Calculated properties

Cu2TlGaS4 (space group I-4); DFT-r2SCAN; formation energy from the elements: -0.52 eV per atom
tetragonal Mn2PtPd (space group P4/mmm, no. 123); DFT-HSE06 (remark: not the ground state); theoretical bandgap: 0.00 eV
Tl3Ga3SSe5 (space group Cm); BEEF-vdW (remark: doubtful: it includes the strain energy of another functional's geometry); formation energy from the elements: -0.34 eV per atom
Zr2HfS2Se4 (space group P3m1), on the lattice of Zr2PtS2Se4; DFT-HSE06; theoretical lowest direct bandgap: 1.659 eV
trigonal Al6P2AsSb3 (space group P3m1, no. 156), +3% (11-20) biaxial strain; r2SCAN+D3(BJ); energy difference ΔE with respect to the unstrained lattice: 19.93 meV per atom; average in-plane stress (tensile positive): 4.163 GPa
ZrIrAgAl (space group F-43m); DFT-PBEsol; average volume per atom: 16.5 A^3/atom
orthorhombic TiWCoCu (space group Pmmm, no. 47), [001] axis strained uniaxially by -1%; DFT-r2SCAN (remark: without LO-TO splitting); highest phonon wavenumber at q = 0 (without LO–TO splitting): 337 cm⁻¹
tetragonal Pt2CuAl (space group P4/mmm, no. 123); DFT-r2SCAN; density ρ: 14.51 g/cm³; average nearest-neighbor distance ⟨d_NN⟩: 2.643 Å; unit-cell edge length a: 3.968 Å; lattice parameter c: 3.494 Å; average nearest-neighbor distance at the 12-coordinate Pt site: 2.697 Å